Simulation summary

We ran r2SCAN+rVV10 on SeSi3Te3Y8 (R-3m) and found that its EFG V_zz (Si) is 0.47 ×10²¹ V/m², its η_Q(Si) is 0.72, its EFG V_zz (Te) is -4.55 ×10²¹ V/m², its η_Q(Te) is 0.32, its EFG V_zz (Se) is 0.39 ×10²¹ V/m² and its η_Q(Se) is 0.00.

When Br3Cl3Na8O (R-3m) is calculated with r2SCAN+rVV10, the EFG V_zz (O) is -0.31 ×10²¹ V/m², the η_Q(O) is 0.00, the magnitude of C_Q(O) is 0.193 MHz, the maximum oxygen nuclear quadrupole resonance (NQR) frequency is 0.058 MHz, the EFG V_zz (Br) is 3.47 ×10²¹ V/m² and the η_Q(Br) is 0.93.